hexagonal molybdenum phosphide (P-6m2), at 6 GPa / PBEsol / change in volume: -2.409 %
wurtzite gallium nitride, at 4 GPa / PBEsol / change in volume: -2.003 %
rhombohedral zirconium nitride chloride (R-3m), at 6 GPa / PBE+D3(BJ) / change in volume: -8.262 %
3R-CaSi2 (R-3m), at 2 GPa / PBEsol / change in volume: -2.841 %
cooperite (platinum(II) sulfide), at 8 GPa / r2SCAN / change in volume: -5.135 %
LuAuGe (P63mc), at 8 GPa / PBEsol / change in volume: -6.290 %
rhombohedral calcium cyanamide (R-3m), at 8 GPa / PBEsol / change in volume: -9.020 %
rhombohedral NaTlO2 (R-3m), at 3 GPa / PBEsol / change in volume: -3.353 %
AlB2-type tantalum diboride (P6/mmm), at 2 GPa / PBEsol / change in volume: -0.620 %
β-Sn (I41/amd), at 2 GPa / PBEsol / change in volume: -3.243 %
otavite (cadmium carbonate), at 3 GPa / PBEsol / change in volume: -2.912 %
layered perovskite strontium orthotitanate, at 2 GPa / PBEsol / change in volume: -1.383 %
stishovite (silica), at 8 GPa / PBEsol / change in volume: -2.576 %
wurtzite MgSe (P63mc), at 6 GPa / PBEsol / change in volume: -9.696 %
trigonal CdHgS2 (P3m1), at 2 GPa / PBEsol / change in volume: -3.006 %
calcite CaCO3 (R-3c), at 20 GPa / r2SCAN / change in volume: -16.42 %